Relaxed structures from a DFT study of interstitial O near the interface of SiO2 on Si(111)

They can include metastable forms and reference structures, such as a clean host or a free molecule. Learned potentials proposed many of the starting structures, and made any amorphous part.

A periodic cell (H12O171Si364), relaxed in HSE06:
547
Lattice="11.5491 13.3358 0 -11.5491 13.3358 0 -0.2515 0.7446 30.4363" pbc="T T T"
Si -2.004 3.617 0.556
Si -2 16.951 0.595
Si -0.101 0.281 0.694
Si 1.972 3.455 0.741
Si 0.034 6.896 0.74
Si -5.947 10.331 0.696
Si -1.965 10.252 0.691
Si 1.855 10.277 0.742
Si 5.609 10.333 0.685
Si -3.951 13.531 0.668
Si 7.62 13.545 0.651
Si -0.099 13.599 0.709
Si 1.969 16.782 0.742
Si 0.025 20.228 0.733
Si 3.759 20.266 0.742
Si -1.96 23.598 0.671
Si 1.854 23.61 0.733
Si 3.754 6.941 0.755
Si -7.764 13.728 0.79
Si 3.792 13.725 0.798
Si -5.866 16.935 0.838
Si 5.681 16.933 0.837
Si -3.929 6.854 0.863
Si -3.92 20.189 0.871
Si -0.078 2.508 1.433
Si -3.961 9.167 1.366
Si 7.596 9.17 1.355
Si -9.693 12.521 1.441
Si -3.898 15.792 1.415
Si -0.075 15.831 1.444
Si 7.656 15.8 1.408
Si 1.902 5.718 1.494
Si -1.933 5.8 1.484
Si -7.795 9.15 1.529
Si -0.053 9.133 1.499
Si 3.76 9.159 1.535
Si -5.88 12.516 1.523
Si -2.008 12.468 1.481
Si 1.863 12.518 1.457
Si 5.687 12.521 1.505
Si 9.55 12.474 1.476
Si -1.931 19.136 1.51
Si 1.9 19.051 1.48
Si -0.056 22.469 1.488
Si -5.883 19.156 1.587
Si 5.666 19.152 1.591
Si -7.721 15.836 1.763
Si 3.829 15.836 1.766
Si -0.073 2.492 3.813
Si -1.961 5.797 3.84
Si -0.07 9.137 3.847
Si -3.934 9.155 3.764
Si 7.619 9.158 3.756
Si -9.699 12.496 3.814
Si -2.004 12.477 3.835
Si 1.853 12.495 3.826
Si 9.551 12.478 3.83
Si -3.903 15.801 3.799
Si -0.071 15.822 3.822
Si 7.65 15.805 3.793
Si 1.873 19.106 3.846
Si -0.072 22.472 3.839
Si 1.874 5.771 3.855
Si -7.775 9.147 3.872
Si 3.779 9.152 3.876
Si -5.862 12.491 3.872
Si 5.697 12.494 3.859
Si -1.96 19.133 3.858
Si -5.863 19.155 3.917
Si 5.686 19.154 3.92
Si -7.756 15.82 4.05
Si 3.794 15.82 4.053
Si -3.904 4.695 4.601
Si -0.057 4.691 4.649
Si -2.012 8.037 4.596
Si 1.855 8.012 4.615
Si -5.836 8.056 4.64
Si 5.718 8.057 4.636
Si -7.79 11.378 4.641
Si -3.928 11.36 4.611
Si -0.071 11.37 4.61
Si 3.769 11.382 4.641
Si 7.626 11.362 4.606
Si -1.989 14.701 4.615
Si 9.563 14.703 4.611
Si -3.908 18.029 4.605
Si 1.851 21.346 4.613
Si -2.011 21.375 4.599
Si -0.068 24.705 4.606
Si 3.782 4.717 4.731
Si -9.722 14.697 4.661
Si -5.805 14.697 4.681
Si 1.83 14.696 4.669
Si 5.749 14.698 4.675
Si -0.053 18.024 4.653
Si 3.779 18.054 4.731
Si -3.908 4.704 6.96
Si -0.063 4.698 6.996
Si -2.005 8.036 6.966
Si 1.855 8.023 6.967
Si -5.838 8.05 6.994
Si 5.715 8.051 6.991
Si -7.783 11.373 6.999
Si -3.921 11.359 6.972
Si -0.078 11.37 6.967
Si 3.772 11.376 6.998
Si 7.632 11.36 6.967
Si -9.717 14.693 7.016
Si -5.824 14.693 7.022
Si -1.997 14.702 6.975
Si 1.834 14.693 7.023
Si 5.73 14.694 7.018
Si 9.556 14.702 6.973
Si -3.911 18.039 6.963
Si -0.061 18.033 7
Si -2.004 21.374 6.969
Si 1.852 21.358 6.967
Si -0.075 24.704 6.964
Si 3.782 4.71 7.055
Si 3.78 18.047 7.056
Si 1.839 10.246 7.746
Si -0.09 0.241 7.786
Si -1.995 3.59 7.754
Si 1.85 3.585 7.79
Si -3.921 6.924 7.771
Si -0.072 6.928 7.756
Si 3.785 6.94 7.778
Si -5.848 10.27 7.779
Si -1.995 10.257 7.765
Si 5.706 10.27 7.774
Si -7.772 13.595 7.789
Si -3.906 13.574 7.775
Si -0.092 13.579 7.788
Si 3.783 13.597 7.788
Si 7.647 13.574 7.773
Si -5.822 16.926 7.767
Si -1.996 16.926 7.754
Si 1.851 16.922 7.796
Si 5.729 16.928 7.763
Si -3.92 20.26 7.772
Si -0.072 20.265 7.761
Si 3.782 20.276 7.781
Si -1.992 23.594 7.764
Si 1.838 23.58 7.752
Si -1.997 3.597 10.102
Si 1.852 3.589 10.134
Si -3.924 6.929 10.134
Si -0.063 6.93 10.114
Si 3.783 6.927 10.122
Si 1.828 10.239 10.097
Si -5.848 10.268 10.136
Si -1.996 10.263 10.13
Si 5.706 10.267 10.13
Si -3.92 13.575 10.125
Si -0.101 13.58 10.142
Si 7.633 13.573 10.123
Si 11.452 13.575 10.142
Si -5.817 16.925 10.108
Si -1.999 16.933 10.102
Si 1.851 16.926 10.14
Si 5.735 16.928 10.104
Si -3.923 20.265 10.137
Si -0.063 20.267 10.121
Si 3.779 20.265 10.126
Si -1.991 23.598 10.129
Si 1.83 23.574 10.106
Si -7.776 13.595 10.154
Si 3.779 13.597 10.151
Si -0.087 2.476 10.882
Si -1.985 5.824 10.886
Si 1.863 5.813 10.908
Si -0.089 9.137 10.939
Si -7.784 9.152 10.885
Si -3.916 9.159 10.914
Si 3.765 9.154 10.87
Si -9.713 12.453 10.888
Si -5.844 12.483 10.939
Si 1.836 12.456 10.872
Si 5.709 12.481 10.935
Si -7.747 15.844 10.889
Si -3.901 15.797 10.891
Si -0.09 15.816 10.886
Si 3.806 15.848 10.886
Si 7.65 15.796 10.887
Si -5.852 19.135 10.909
Si 1.861 19.15 10.917
Si 5.695 19.139 10.907
Si -1.985 19.159 10.888
Si -3.911 22.497 10.913
Si -0.086 22.475 10.948
Si -2.023 12.475 10.959
Si 9.531 12.472 10.961
Si -0.083 2.477 13.221
Si -1.971 5.828 13.233
Si 3.755 9.151 13.205
Si -9.726 12.437 13.234
Si 1.82 12.441 13.211
Si -3.888 15.793 13.239
Si -0.087 15.82 13.226
Si 7.663 15.791 13.234
Si -7.734 15.872 13.232
Si 3.821 15.876 13.228
Si -1.97 19.163 13.235
Si 3.755 22.483 13.225
Si 1.871 5.812 13.267
Si -0.107 9.127 13.314
Si -3.915 9.163 13.273
Si -5.852 12.488 13.304
Si -2.054 12.486 13.329
Si 5.701 12.483 13.3
Si 9.502 12.48 13.333
Si -5.858 19.123 13.266
Si 1.868 19.148 13.278
Si 5.687 19.128 13.264
Si -3.907 22.504 13.273
Si -0.1 22.467 13.326
Si -9.663 14.701 13.837
Si 1.887 14.705 13.814
Si -5.856 8.04 13.945
Si 5.695 8.042 13.918
Si -3.883 18.025 13.946
Si 7.661 18.026 13.932
Si -0.057 4.692 14.012
Si 1.861 8.033 14.041
Si -7.788 11.353 14.027
Si 3.753 11.357 14.007
Si -5.834 14.742 14.032
Si 5.718 14.735 14.022
Si -0.061 18.033 14.033
Si -2.043 8.012 14.132
Si -0.127 11.369 14.05
Si -1.976 14.72 14.12
Si 9.576 14.715 14.112
Si -2.034 21.347 14.128
Si 1.86 21.364 14.063
Si -0.125 24.704 14.083
Si -3.966 11.352 14.176
Si 7.589 11.355 14.185
Si -7.781 18.06 14.168
Si 3.769 18.064 14.171
Si -9.619 14.678 16.119
Si 1.928 14.685 16.091
Si 5.692 8.044 16.225
Si 7.684 17.988 16.246
Si -5.861 8.037 16.26
Si 3.707 11.345 16.348
Si -3.849 17.993 16.264
Si -0.029 4.692 16.356
Si 1.867 8.033 16.392
Si -7.824 11.339 16.372
Si -0.195 11.362 16.403
Si 5.714 14.745 16.364
Si -5.835 14.761 16.378
Si -0.032 18.039 16.383
Si 1.863 21.362 16.42
Si -0.188 24.697 16.447
Si -2.084 7.947 16.529
Si -1.942 14.739 16.514
Si 9.611 14.733 16.503
Si -2.068 21.286 16.52
Si -4.018 11.33 16.591
Si 7.542 11.337 16.606
Si -7.782 18.07 16.605
Si 3.77 18.077 16.609
Si -7.749 13.582 17.025
Si 0.081 13.618 17.039
Si 3.791 13.583 17.007
Si 1.819 3.449 17.143
Si -0.05 6.906 17.14
Si 1.734 10.271 17.085
Si -11.466 13.623 17.079
Si 1.826 16.789 17.123
Si -4.092 20.144 17.129
Si 1.753 23.603 17.104
Si -1.943 3.663 17.225
Si -4.106 6.783 17.158
Si 5.541 10.166 17.216
Si -3.941 13.638 17.161
Si 7.614 13.649 17.176
Si -5.753 17.002 17.17
Si 5.788 16.978 17.151
Si -0.054 20.247 17.198
Si 3.854 7.051 17.26
Si -6.001 10.153 17.267
Si -2.078 10.173 17.305
Si -1.933 17.001 17.276
Si 3.849 20.391 17.305
Si -2.077 23.492 17.329
H -7.812 13.615 18.503
H 3.727 13.615 18.485
O 0.612 13.777 18.602
O 1.549 3 18.724
O -4.641 6.46 18.709
O 1.55 10.305 18.713
O -10.966 13.802 18.652
O 1.57 16.326 18.702
O -4.61 19.861 18.689
O 1.627 23.632 18.734
O 5.204 9.877 18.822
O -4.128 13.845 18.785
O 7.449 13.896 18.799
O 6.098 17.222 18.761
O -5.441 17.289 18.776
O -1.844 3.878 18.865
O 4.165 7.437 18.856
O -6.306 9.852 18.881
O -1.82 17.205 18.921
O 4.146 20.782 18.906
O -2.041 9.998 18.956
O -2.051 23.238 18.973
Si 0.135 6.768 19.461
Si 1.245 14.96 19.508
Si 0.21 20.118 19.53
Si -10.307 14.977 19.555
Si -4.971 18.584 19.642
Si 6.539 18.508 19.652
Si 4.512 8.747 19.779
H 1.32 19.189 19.838
H 1.165 5.781 19.854
Si -7.009 8.733 19.851
O -1.331 6.244 20.005
O 0.566 8.228 20.062
Si 1.566 9.505 20.108
O 8.033 11.714 20.061
Si -3.508 13.287 20.149
O 0.608 21.6 20.114
Si -2.055 4.794 20.194
O -3.627 11.682 20.155
Si 8.049 13.316 20.165
O -1.181 19.49 20.156
Si 1.61 22.883 20.155
O -1.957 13.702 20.252
O 2.573 14.436 20.259
O -8.95 14.468 20.273
Si -2.022 18.097 20.274
O 3.099 9.154 20.426
Si -2.676 10.398 20.387
O 9.542 13.864 20.381
Si -2.654 23.73 20.392
O -3.644 4.879 20.458
O -3.61 18.3 20.451
O 3.14 22.524 20.513
O 0.139 15.226 20.648
O 0.179 1.909 20.734
O 5.3 18.724 20.683
O -6.18 18.843 20.694
O -6.026 8.518 21.142
O 5.48 8.603 21.081
O -3.575 9.244 21.059
O -3.616 22.662 21.126
O 1.122 23.968 21.235
O 1.102 10.512 21.26
Si -0.84 14.133 21.326
O -1.514 10.723 21.439
O 7.185 13.773 21.413
O -4.267 13.924 21.389
O -1.482 24.048 21.43
O -1.429 4.142 21.511
Si 10.677 14.25 21.453
O 4.782 14.764 21.546
O -6.726 14.78 21.582
O -1.585 17.36 21.631
Si -8.326 14.841 21.709
Si 3.185 14.819 21.695
O -0.027 12.832 21.794
O -0.14 26.232 21.925
Si 6.582 9.34 22.02
Si -0.107 11.239 22.004
Si -0.109 24.623 22.024
Si -4.848 9.185 22.058
O -8.789 16.334 22.137
O 2.718 16.312 22.12
Si 5.171 18.885 22.29
Si -6.29 18.971 22.299
Si -5.427 14.308 22.405
Si 6.057 14.288 22.398
O 6.225 10.85 22.493
O 1.441 6.856 22.573
O -5.24 10.658 22.608
O -1.46 14.915 22.593
O 1.363 20.195 22.583
O -4.927 6.131 22.679
O 10.1 15.132 22.69
O -4.855 19.587 22.737
O 3.994 6.538 22.785
O 2.666 13.797 22.846
O 3.912 19.808 22.756
Si -1.085 3.377 22.874
H 0.637 7.229 22.932
O -8.858 13.818 22.855
Si -1.136 16.474 22.889
H 0.513 20.433 22.953
O -6.354 17.549 23.058
O 5.091 17.499 23.116
O 0.459 3.54 23.223
O 0.402 16.752 23.18
O -5.831 13.063 23.318
O 6.673 15.472 23.286
O 5.609 13.148 23.424
O -4.857 15.466 23.367
Si 2.02 3.445 23.512
O -4.454 8.433 23.457
O 6.739 8.652 23.487
Si 1.962 16.735 23.494
Si 2.594 6.395 23.612
O -0.01 10.869 23.559
Si 2.521 19.699 23.601
O 0.018 24.195 23.561
Si -5.467 11.614 23.885
Si 6.022 11.671 23.875
Si -4.522 6.918 24.014
O 2.389 18.162 24.043
Si -4.66 20.488 24.043
O -1.842 4.045 24.12
O 2.517 4.854 24.056
Si -5.485 16.726 24.132
Si 6.015 16.66 24.135
O -1.875 16.811 24.279
O -2.337 19.308 24.323
Si -9.267 14.089 24.407
Si 2.252 14.063 24.397
O -3.115 6.359 24.622
O 0.728 13.619 24.636
O -9.203 15.68 24.65
O 2.321 15.654 24.64
O -10.785 13.637 24.661
O -6.717 11.139 24.779
O 4.802 11.118 24.767
O 7.331 11.746 24.843
O 7.231 17.448 24.812
O -4.294 17.603 24.78
O -3.165 20.389 24.758
O 2.295 10.883 24.946
O -4.181 11.734 24.874
H -1.706 13.106 24.898
H 9.874 13.116 24.877
O 2.316 24.254 24.949
O 2.371 7.184 25.016
Si 0.712 10.599 24.965
O 2.359 20.49 25.012
Si 0.737 23.946 24.972
Si -2.887 4.796 25.063
Si -2.741 17.884 25.074
O 5.809 19.985 25.067
O -5.82 20.054 25.097
O 0.565 9.04 25.305
O 5.073 16.156 25.346
O -6.45 16.251 25.335
O 0.599 22.391 25.321
O -8.243 13.298 25.372
O 3.259 13.269 25.373
Si -7.992 11.713 25.582
Si 3.53 11.688 25.578
Si -0.44 13.083 25.625
Si -0.42 26.43 25.624
O 0.02 11.576 26.047
O 0.033 24.922 26.048
Si 1.458 7.957 26.099
Si 1.468 21.282 26.1
Si 7.538 11.965 26.439
Si -3.994 11.97 26.466
O -2.435 4.667 26.61
Si 5.736 19.603 26.643
O -2.442 17.895 26.656
Si -5.852 19.639 26.669
O 7.524 13.528 26.842
O -2.595 11.299 26.924
O 8.934 11.283 26.894
O -4.022 13.535 26.857
O -0.568 13.99 26.942
O 10.976 14 26.939
Si -6.433 16.609 26.912
Si 5.102 16.569 26.911
O 0.339 7.136 26.96
O 5.778 18.037 27.014
O -5.763 18.075 27.034
O 0.341 20.474 26.959
O -4.497 6.995 27.185
O 2.446 8.607 27.205
O 6.359 11.243 27.244
O -7.768 11.473 27.169
O 3.765 11.457 27.165
O -4.558 20.391 27.212
O 2.472 21.919 27.199
O 4.32 6.795 27.321
O -5.173 11.252 27.271
O 4.373 20.139 27.285
O -7.891 16.626 27.576
O 3.645 16.619 27.578
O -5.58 15.497 27.695
O 5.936 15.461 27.72
O -0.603 3.168 27.82
O -0.912 9.369 27.816
O 8.5 15.749 27.767
O -0.922 22.708 27.805
Si -2.121 3.715 27.885
Si 7.323 14.686 27.949
O -9.97 15.122 27.939
O -3.009 15.686 27.908
O -0.578 16.474 27.885
Si 3.732 8.099 28.043
O -6.664 9.238 28.019
O 4.87 9.233 28.021
Si -6.528 10.842 28.002
Si 5.014 10.836 27.993
Si -4.236 14.67 27.984
O 1.592 15.082 27.952
Si -2.099 17.001 27.962
Si 3.765 21.422 28.029
Si -0.018 1.674 28.05
O -2.071 7.046 28.115
Si -0.635 7.783 28.089
Si -2.234 10.263 28.106
Si -0.003 14.97 28.072
O -2.091 20.383 28.062
Si -0.654 21.118 28.069
Si -2.24 23.608 28.096
O -3.474 9.227 28.244
Si -3.569 7.618 28.309
Si -3.577 20.967 28.312
O -3.476 22.576 28.283
Si -8.833 15.972 28.701
Si 2.716 15.955 28.707
O -2.342 4.416 29.333
O 7.346 14.092 29.448
O -2.318 17.766 29.372
O -0.449 1.081 29.488
O 0.023 7.605 29.545
O -2.083 11.082 29.484
O -6.477 11.345 29.526
O 5.08 11.346 29.515
O -4.294 14.048 29.469
O -0.431 14.357 29.502
O -0.019 20.931 29.536
O 3.396 21.031 29.538
O -2.073 24.446 29.464
O 2.032 3.824 29.586
O 3.358 7.726 29.555
O -8.017 14.913 29.628
O 3.542 14.908 29.637
O 2.023 17.14 29.589
O -4.261 7.231 29.697
H 1.621 10.984 29.687
O -4.226 20.549 29.711
H 1.623 24.313 29.678
H -6.274 17.69 29.794
H 5.269 17.693 29.794
